DFT results

Q: What does Boltzmann equation in PET-MAD, on a structure that the potential relaxed and DFT didn't give for ZnF2 [P42/mnm] (temperature: 300, grain: 20)?
A: The MLIP-BTE fraction of phonon thermal conductivity arising from intermode tunneling at 300 K is 5.53 %, the 4ph share of the total scattering rate of heat-carrying phonons at 300 K (phonon BTE with an ML potential) is 12.4 %, the phonon mean-free-path at a normalised accumulated thermal conductivity of 0.5 at 300 K (Peierls–Boltzmann equation, ML interatomic potential) is 10.4 nm, the a-axis lattice thermal conductivity at 300 K (BTE, machine-learned potential) is 6.54 W m-1 K-1, the κ$_{lat}$ along the b axis at 300 K from the phonon Boltzmann equation with a machine-learned potential is 6.54 W m-1 K-1 and the κ$_L$,c(300 K) from MLIP + phonon BTE is 8.71 W m-1 K-1.